Calculated properties

At the rVV10 level, a sheet of monoclinic IrSnS4 in P2/m, no. 10 (1 layer) shows a cleavage energy Ecl of 0.61 J m-2.
According to r2SCAN, hexagonal Ta2AgAl3 (10-10) in P63/mmc, no. 194 (9.0 Å film) has a density of electronic states g(E) within roughly 0.2 eV on either side of the Fermi level of 0.407 states/eV per atom.
According to r2SCAN, trigonal Ni2AgCuIn2 (11-20) in P3m1, no. 156 (4.3 Å film) has a density of electronic states g(E) within roughly 0.2 eV on either side of the Fermi level of 0.688 states/eV per atom.
At the PET-OMAD-S (machine-learned potential) level, orthorhombic CV2 (110) in Pbcn, no. 60 (3.5 Å film) shows a surface energy γ of 2.83 J m-2.
According to HSE06, CaMgNi2In4 in Amm2 has a density of electronic states g(E) within roughly 0.2 eV on either side of the Fermi level of 0.333 states/eV per atom.
According to MACE-MPA-0 (machine-learned potential), Br substituting for S (site 1 of 3) in Ag3AsS4 in Pmn21 (1 in 16) has a ΔE_sub of -0.45 eV.
At the PBEsol level, rhombohedral HfZrCrMn3 in R3m, no. 160 shows a mass density of 9.661 g/cm^3, an average nearest-neighbour interatomic distance of 2.549 Å, an average bond length from Zr to its 16 closest atoms of 2.911 Å and an average bond length from Hf to its 16 closest atoms of 2.911 Å.
According to HSE12s, trigonal Cs2PdTeO6 (11-20) in P-3m1, no. 164 (9.6 Å film) has an ionisation energy of 7.50 eV.
According to optB86b-vdW, Ge_{Sb} in cubic Ba2ScSbO6 in Fm-3m, no. 225 (1 in 4) (remark: doubtful) has a net spin magnetization integrated over the cell of 0.304 μ_B and a largest on-site spin moment of 0.018 μ_B.
According to r2SCAN, rhombohedral MgSnF6 (11-20) in R-3, no. 148 (10.6 Å film) has an electron affinity χ of 4.19 eV.
At the r²SCAN+rVV10 level, triclinic Ag4Cu5 in P-1, no. 2 shows a formation energy of 0.11 eV per atom.
At the PBEsol level, orthorhombic BaAsF (001) in Cmcm, no. 63 (10.8 Å film) shows a surface energy γ of 0.46 J m-2.
At the HSE06 level, a (001) film of Au2SnBi (about 8 Å thick ({10-10} on the underlying hexagonal axes), with Sb for the outermost Bi) shows a calculated electronic band gap of 0.00 eV.
According to PBEsol, a neutral C-on-N antisite in Sc4CN in P2/m (24-atom cell) has an average outward displacement of the defect's nearest neighbors of 0.022 Å and a largest displacement of a host atom of 0.026 Å.
According to PBEsol, V_{O}^0 (next to 1 Ca and 3 In) in cubic CaIn5O8 in F-43m, no. 216 (56-atom cell) has a density of electronic states g(E) within roughly 0.4 eV on either side of the Fermi level of 0.100 states/eV per atom.
According to HSE12s, Ge substituting for Sb in Ra2MgSb2 in Ibam (1 in 12) has a calculated largest eigenvalue gap in the neighborhood of the Fermi level of 0.507 eV, a calculated HOMO-LUMO energy gap ΔEHL of 0.507 eV, a net spin magnetization integrated over the cell of 1 μ_B and a largest on-site spin moment of 0.336 μ_B.